Calculated properties

Crystal  Symmetry  Case  Theory  Remark  Result
simple hexagonal Sn  -  -  GGA-PBE  -  average DOS within approximately ±0.4 eV of the Fermi level 0.506 states/eV per atom
tetragonal ordered Hf₀.₇₅Zr₀.₂₅N  P4/mmm, No. 123  -  TPSS  -  average DOS within approximately ±0.4 eV of the Fermi level 0.314 states/eV per atom
r-TiAl₂  -  zinc-on-aluminum substitution (Zn(Al)) (next to 6 Al and 6 Ti), 1 in every 16 substituted  GGA-PBE  -  average DOS within approximately ±0.4 eV of the Fermi level 0.468 states/eV per atom
rhombohedral In₄Te₃  R3̄m, No. 166  lead-on-indium substitution (Pb(In)) (next to 6 Te), 1 in every 16 substituted  GGA-PBEsol  -  average DOS within approximately ±0.4 eV of the Fermi level 0.409 states/eV per atom
cubic MnFe  Pm3̄m, No. 221  -  DFT-LDA  -  average DOS within approximately ±0.4 eV of the Fermi level 1.416 states/eV per atom; spin polarization around the Fermi energy 45.83 %; largest on-site spin moment 1.569 μ_B
orthorhombic BaCu₃O₄  Cmmm, No. 65  -  WC  -  average DOS within approximately ±0.4 eV of the Fermi level 0.353 states/eV per atom
monoclinic ordered SnSSe₀.₂₅Te₀.₇₅  Cm, No. 8  neutral antisite selenium on the tin sublattice (Se(Sn)) (next to 4 S, 1 Se and 1 Te), 24-atom supercell  GGA-PBEsol  -  average DOS within approximately ±0.4 eV of the Fermi level 0.219 states/eV per atom
C16 Zr₂Ni  I4/mcm, No. 140  neutral nickel vacancy (V(Ni)), 24-atom supercell  GGA-PBE  -  average DOS within approximately ±0.4 eV of the Fermi level 1.207 states/eV per atom
orthorhombic In₄NSb₃  Amm2, No. 38  silicon-on-antimony substitution (Si(Sb)) (site 2 of 2), with 16.7% silicon  revPBE  -  average DOS within approximately ±0.4 eV of the Fermi level 0.337 states/eV per atom
rhombohedral CoNiAl₃  R3m, No. 160  zinc-on-nickel substitution (Zn(Ni)), with 25% zinc  r²SCAN  -  average DOS within approximately ±0.4 eV of the Fermi level 0.537 states/eV per atom; spin polarization around the Fermi energy -26.45 %; total magnetic moment per cell 6.168 μ_B; largest on-site spin moment 1.730 μ_B
orthorhombic ordered Ta₀.₇₅Nb₀.₂₅N  Pmm2, No. 25  molybdenum-on-tantalum substitution (Mo(Ta)) (site 2 of 3), 1 in every 12 substituted  GGA-PBE  -  average DOS within approximately ±0.4 eV of the Fermi level 0.086 states/eV per atom
rhombohedral HfNb₃C₄  R3̄m, No. 166  titanium-on-hafnium substitution (Ti(Hf)), 1 in every 4 substituted  GGA-PBE  -  average DOS within approximately ±0.4 eV of the Fermi level 0.340 states/eV per atom
ZrTi3Si4  Cmc21  neutral Zr vacancy, 32-atom cell  r²SCAN  -  average DOS within approximately ±0.4 eV of the Fermi level 0.449 states/eV per atom
tetragonal TiZnGa₂  P4/mmm, No. 123  -  GGA-PBEsol  -  average DOS within approximately ±0.4 eV of the Fermi level 0.332 states/eV per atom
C49 ZrSi₂  -  -  r²SCAN  -  average DOS within approximately ±0.4 eV of the Fermi level 0.228 states/eV per atom
Ti₅Al₂C₃ MAX phase  -  indium-on-aluminum substitution (In(Al)), with 25% indium  DFT-LDA  -  average DOS within approximately ±0.4 eV of the Fermi level 0.344 states/eV per atom
orthorhombic ordered Ba₀.₅Ca₀.₅NbO₃  Amm2, No. 38  neutral oxygen vacancy (V(O)) (6-fold site), 30-atom supercell  GGA-PBE  -  average DOS within approximately ±0.4 eV of the Fermi level 0.291 states/eV per atom
HfTaC2  R-3m  Ti substituting for Hf, 1 in 7  DFT-LDA  -  average DOS within approximately ±0.4 eV of the Fermi level 0.271 states/eV per atom
Zr₂CS MAX phase  -  neutral hydrogen interstitial defect (Hᵢ), 32-atom supercell  GGA-PBEsol  -  average DOS within approximately ±0.4 eV of the Fermi level 0.248 states/eV per atom
trigonal MoN  P31c, No. 159  -  GGA-PBE  -  average DOS within approximately ±0.4 eV of the Fermi level 0.394 states/eV per atom
rhombohedral InAl₂BSb₄  R3m, No. 160  beryllium-on-boron substitution (Be(B)), 1 in every 4 substituted  r²SCAN  -  average DOS within approximately ±0.4 eV of the Fermi level 0.097 states/eV per atom
monoclinic ordered HfTa₀.₂₅Nb₀.₇₅Re  P2/m, No. 10  -  TPSS  -  average DOS within approximately ±0.4 eV of the Fermi level 0.531 states/eV per atom
alpha-SnO  -  neutral tin vacancy (V(Sn)), 32-atom supercell at -0.75% (001) epitaxial strain  PBE+D3(BJ)  -  average DOS within approximately ±0.4 eV of the Fermi level 0.115 states/eV per atom
trigonal LiPdGaCl₆  P3̄1c, No. 163  cobalt-on-gallium substitution (Co(Ga)), 1 in every 4 substituted  GGA-PBEsol  -  average DOS within approximately ±0.4 eV of the Fermi level 0.524 states/eV per atom
tetragonal NaZnSb  P4/nmm, No. 129  -  r²SCAN  -  average DOS within approximately ±0.4 eV of the Fermi level 0.103 states/eV per atom
rhombohedral BiSb₃  R3m, No. 160  -  GGA-PBE  -  average DOS within approximately ±0.4 eV of the Fermi level 0.220 states/eV per atom
orthorhombic WSi₂  Fmmm, No. 69  -  r²SCAN  -  average DOS within approximately ±0.4 eV of the Fermi level 0.099 states/eV per atom
tetragonal SrCu₂Sb₂  P4/nmm, No. 129  neutral antisite copper on the antimony sublattice (Cu(Sb)) (5-fold site), 30-atom supercell  PBE+D3  -  average DOS within approximately ±0.4 eV of the Fermi level 0.254 states/eV per atom
rhombohedral Al₆As  R3̄m, No. 166  -  PBE+D3  doubtful: the average over energy may be far from the value at the Fermi level itself, and can even change the other way  average DOS within approximately ±0.4 eV of the Fermi level 0.337 states/eV per atom
tetragonal FeCo₂Ni  P4/mmm, No. 123  gold-on-nickel substitution (Au(Ni)), with 25% gold  GGA-PBEsol  -  average DOS within approximately ±0.4 eV of the Fermi level 0.930 states/eV per atom; spin polarization around the Fermi energy -47.61 %; total magnetic moment per cell 24.88 μ_B; largest on-site spin moment 2.618 μ_B
C14 HfAl₂  -  scandium-on-hafnium substitution (Sc(Hf)), 1 in every 12 substituted  GGA-PBE  -  average DOS within approximately ±0.4 eV of the Fermi level 0.380 states/eV per atom
orthorhombic NiAsP  Pca2₁, No. 29  neutral phosphorus vacancy (V(P)), 24-atom supercell  GGA-PBE  -  average DOS within approximately ±0.4 eV of the Fermi level 0.282 states/eV per atom